Calculated properties

HSE06 ΔSCF on r²SCAN geometries run on zinc-blende GaP [F-43m], interstitial H, charge -1, atom: P with 4 Ga at 2.35 to 2.68 Å, 4.4 Å from the defect (remark: such values missed their lab check, which had only other elements) finished: P 2p core-level shift relative to the perfect crystal = -0.70 eV
harmonic transition-state theory on r²SCAN+rVV10//rev-vdW-DF2 run on reaction Al(C2H5)(Cp)* → Al(Cp)* + C2H5* on Al-terminated RuAl(100) (remark: the same calculation in rev-vdW-DF2 missed its lab check on barriers) finished: log₁₀ of the forward rate constant k_f (s⁻¹) at 200 °C = 5.2, log₁₀ of the forward rate constant k_f (s⁻¹) at 300 °C = 6.8, log₁₀ of the forward rate constant k_f (s⁻¹) at 400 °C = 8.0, log10 of the reverse reaction rate per site in s⁻¹ at unit coverages and 300 °C = 10.7
DD-r²SCAN run on silicon (Si), Hᵢ-Ge_Si pair, net spin 0 μB at charge +1 and 1 μB at charge 0 (remark: one charge is never the lowest (negative U); such values missed their lab check) finished: emission FWHM at 0 K for electron capture in charge state +1 = 0.08 eV, photoluminescence linewidth at 0 K for recombination of a valence-band hole with the defect in charge state 0 = 0.09 eV
LDA on r²SCAN+rVV10 geometries run on a shorted capacitor of tetragonal (P4mm) PbTiO3 (001) between Rh-ended RhAl(001) electrodes, 16 cation planes thick, ending in TiO2 below and PbO above, CsCl-type RhAl strained to fit the film, abrupt single-domain model, polarized toward the top interface (remark: the same calculation in HSE06 missed its lab check; the electrode is strained by up to 7.8%) finished: electron injection barrier at the electrode from which the polarization points away = 0.75 eV, electron Schottky barrier height with polarization pointing toward the interface = 0.48 eV, p-type SBH (polarization away from the interface) = 0.88 eV, hole barrier height for polarization directed toward the interface = 1.15 eV
RPBE run on atomic Si(ads) on the Si-terminated (210) plane of CsCl-type RuSi, ideal cut, lowest-energy termination (remark: not checked against measurements; this ideal face wouldn't be stable in equilibrium) finished: effective formation energy E_f,eff at T = 300 °C, referenced to the stoichiometric bulk = -0.43 eV
rev-vdW-DF2 on r²SCAN+rVV10 geometries run on a-SiC:H with 42 at.% H (modeled as Si₄₀C₄₄H₆₀), reaction Si-H + NH3 → Si-NH2 + H2 of one molecule with one Si-H bond, at one 1.49 Å bond picked for a low transition state, with the attacked Si bonded to 1 H and 3 C, and the leaving H to 1 Si (remark: the same calculation in r2SCAN+rVV10 missed its lab check on reaction energies; the glass is a bond-switching model) finished: reaction energy (relative to the gas-phase molecule and pristine glass, by-product in the gas phase, negative if exothermic) = -0.40 eV
rev-vdW-DF2 run on cleavage of iodine from surface-bound MoOI₄, with MoOI₃ and I both staying adsorbed, on tetragonal MoSi₂(112) terminated by silicon (remark: this method missed its lab check; the surface itself rearranges) finished: reaction barrier measured from the adsorbed reactant = 0.15 eV
r²SCAN with HSE06 band edges run on α-silicon nitride, Pd_Si, on the 6c site with 4 N neighbours at a mean 1.74 Å (remark: less sure for a partly filled d or f shell; the host's gap may be too narrow) finished: donor level (1+/0) above E_v = 1.18 eV, donor level (1+/0) below E_c = 4.96 eV, acceptor level (0/1−) above E_v = 2.22 eV, acceptor level (0/1−) below E_c = 3.91 eV, double acceptor level (1−/2−) above E_v = 3.48 eV, double acceptor level (1−/2−) below E_c = 2.65 eV
rev-vdW-DF2 run on H₂ on the bare (010) surface of orthorhombic NiSi (Pnma, b the shortest lattice parameter), coverage 0.89 per nm², intact (remark: may include a relaxation of the slab itself; the thin slab distorts; the surface is metastable, as it has a lower form) finished: shortest adsorbate–surface H–Ni distance = 1.72 Å
PBEsol ΔSCF on r²SCAN+rVV10 geometries run on amorphous SiO2 with 4.1 Si-CH3 per nm², F atom (bonded to Hf; F-Hf 1.90 Å; one of 2 alike) of intact adsorbed HfF4, coverage 0.69 per nm² (remark: its lab check passed, but had no case like this; one small patch, and a learned potential made the glass) finished: F 1s binding energy (referenced to the vacuum level of the adsorbate-free surface, calibrated to one measured line) = 689.81 eV
PBEsol at r²SCAN's lattice run on IGZO (InGaZnO₄) [P2/m], N_O-Li_Zn pair, Ga and Zn ordered in rows, charge +3, C1 symmetry (remark: further local modes may be missing) finished: shortest N–O bond length at the defect = 1.328 Å, average distance between the defect Li atom and 2 neighboring O atoms = 1.795 Å
r²SCAN+rVV10 run on Zr(NEtMe)4 adsorbed on bare MgO(100), coverage 0.71 per nm², intact finished: shortest adsorbate–surface N–Mg distance = 2.39 Å, shortest adsorbate–surface Zr–O distance = 2.28 Å, largest Zr-N bond length change upon adsorption = 0.114 Å, largest C-N bond length change upon adsorption = 0.019 Å, largest C-H bond length change upon adsorption = 0.013 Å
r²SCAN run on complex of added hydrogen and a trivalent carbon center (back-bonded to three Si) near the interface in SiO₂-covered 4H-SiC(112̄0), 0.9 Å into the 4H-SiC from interface 2 (remark: one site in one model; shallow levels aren't counted; a lower structure may be missing) finished: charge state of lowest formation energy for E_F from E_v to E_c of 4H-SiC = 0.00 e
transition-state theory on optB88-vdW//r²SCAN+rVV10 run on hydroxylated m-ZrO₂(1̄11) with 4.5 bridging OH/nm², tricarbonyl(1,3-cyclohexadiene)ruthenium adsorbed, 1.33 nm² cell, gas at 10 Pa (remark: not checked against measurements) finished: base-10 logarithm of the equilibrium fractional coverage of the intact adsorbate at 250 °C, without reactions = -6.6
r²SCAN+rVV10 run on clean (100) surface of TiN, reaction MoCp2H2 → C10H11Mo* + H* (by C-H scission, with the H going to the surface's N; MoCp2H2 = bis(cyclopentadienyl)dihydridomolybdenum), 1.16 nm² cell (remark: this method missed its lab check on barriers; a higher saddle may lie on the way; crowded by its periodic images; the adsorbed molecule has a nearly broken bond) finished: activation barrier relative to the adsorbed state = 1.27 eV
r²SCAN+rVV10 on r²SCAN geometries run on extra aluminum atom in a low-density model of amorphous SiO₂, charge +1, Fermi level at mid-gap, mean over cells' lowest sites (remark: not checked against measurements; the glass is a bond-switching model) finished: E_sol (ref. bulk Al) = 0.98 eV, incorporation energy relative to an isolated Al atom = -2.76 eV